When the recoil ejection of AsH from the surface of GaAs(110), with one OH on each top Ga and one H on each top As (kick along the outward normal to the group AsH as a whole, which has 3 As-Ga bonds to the surface and whose As lies 2.08 Å below the highest atom, 1.35 nm² cell at 0 K, one trajectory after a recoil of 8.669 eV) is calculated with r²SCAN molecular dynamics, the magnetic moment within the AsH's atomic spheres (at 120.49 fs) is 0.70 μB, the magnetic moment within the AsH's atomic spheres (at 151.02 fs) is 0.83 μB and the magnetic moment within the AsH's atomic spheres (at 182.52 fs) is 0.82 μB.